Formula & Space group & Theory & D_calc [g/cm3] & Energy relative to the most stable decomposition products [meV per atom] \\
\hline
BaCaPrBiO6 & P-1 & DFT (r2SCAN) & 6.51 & 61 \\